formula & case & method & remark & result \\
\hline
amorphous Al2SiO5 & one Ne atom, at one cell's bottleneck, in a ring of 4 Al, 2 Si and 6 O atoms, centred 1.43 Å from the nearest atom of the undisturbed glass, closest contact Ne to O 2.23 Å & transition-state theory on r2SCAN+rVV10 & not checked against measurements; a learned potential made the glass; uncertain by an order of magnitude or more; a real film may be far more permeable & log10 P at 25 °C for that cell (dilute-gas permeability P in mol/(m·s·Pa)) -45.9; log10 P at 200 °C for that cell (dilute-gas permeability P in mol/(m·s·Pa)) -34.1; log10 P at 400 °C for that cell (dilute-gas permeability P in mol/(m·s·Pa)) -28.1; log10 P at 900 °C for that cell (dilute-gas permeability P in mol/(m·s·Pa)) -22.0 \\
amorphous In-Ga oxide (In:Ga = 1:2) & In atom (neighbours O at 2.10, 2.12, 2.15 and 2.34 Å; H at 1.83 Å; nearest metal Ga at 3.02 Å; 1.83 Å from the defect) at an O vacancy with one H 2.4 Å away (charge 0; as H on metal; the missing O was bonded to 2 In and 1 Ga; the metals nearest to the vacant site are Ga at 1.7 Å, In at 2.0 Å, In at 2.6 Å, In at 3.1 Å and Ga at 3.5 Å) & HSE06 on r2SCAN geometries & a learned potential made the glass; this form is never the stable one in HSE06 & site-projected s spin magnetisation (PAW sphere) 0.004 electrons; np↑ − np↓ within the atomic PAW sphere 0.005 electrons; d contribution to the atomic spin moment inside the PAW sphere 0.004 electrons \\
N on O's site with added H near the interface of amorphous Al2O3 on β-Ga2O3(-201) & 3.3 Å inside β-phase Ga2O3 from interface #1 & HISS & one site in one model; a metastable level in HSE06; the passivant doesn't stay bonded at the defect; the same calculation in HSE06 missed its lab check & (+2/+1) charge-state transition level above the valence-band edge of β-Ga2O3 2.23 eV; (+1/0) charge-state transition level above the valence-band edge of β-Ga2O3 1.46 eV \\
CF2 adsorbed on hydroxylated monoclinic ZrO2(001), with 7.5 bridging OH per nm² & coverage 0.93 per nm², intact & rev-vdW-DF2//r2SCAN+rVV10 & not checked against measurements; at best metastable, as a reacted form is lower in r2SCAN+rVV10 & adsorption energy, defined as E(adsorbate/surface) − E(surface) − E(free adsorbate) -1.33 eV \\
thermal ALD cycle MoOCl4 → purge → SiH2I2 → purge for Mo5Si3 on the Si-terminated (110) surface of Mo5Si3 & doses: 10 Pa for 2 s then 100 Pa for 10 s, with 5 s purges & a mean-field microkinetic model on r2SCAN+rVV10//rev-vdW-DF2 (worse than guessing on published processes) & this model missed its lab check; some by-products' volatility is assumed; saturation is unsure, as dense layers rebuild the surface; no growth of Mo5Si3, with solid SiO2 favoured; that may be false, as this functional puts deposition too far uphill & net per-cycle Mo growth at 100 °C 0.00 atoms/nm²; net per-cycle Si growth at 100 °C 0.00 atoms/nm²; net per-cycle Mo growth at 200 °C 0.00 atoms/nm²; net per-cycle Si growth at 200 °C 0.00 atoms/nm²; net per-cycle Mo growth at 300 °C 0.00 atoms/nm²; net per-cycle Si growth at 300 °C 0.00 atoms/nm² \\
(111)-oriented CaTiO3/CaHfO3 perovskite superlattice & fully relaxed P21/c cell, repeat of 3 + 1 cation layers & GGA-PBEsol & not checked against measurements & theoretical bandgap 2.67 eV \\
α-cristobalite SiO2(101) surface with 4.9 single silanol groups per nm² & band of the torsion of OH bonded to Hf (one mode per cell) at the reacting site after the step O-HfI3* + H2O → O-HfI2(OH)* + HI (earlier: HfI4 binds at O-H and loses I as HI), 1.6 nm² per periodic cell & GGA-PBEsol & not checked against measurements; the product may have lower forms; less sure, as it couples to atoms that were held & infrared intensity per cell for polarization perpendicular to the surface 9.3 km/mol \\
aqueous [WO(C2H4NO2)(OH)2(H2O)] & distorted octahedral, doublet, ligand bound by 1 amine N and 1 carboxyl O; ligand, in any protonation state: glycinate & B3LYP-D4/C-PCM with no outer waters & - & length of the O–H bond to the most positive H atom 0.973 angstrom; zero-point energy correction 327.8 kJ/mol; CN(W) 6 \\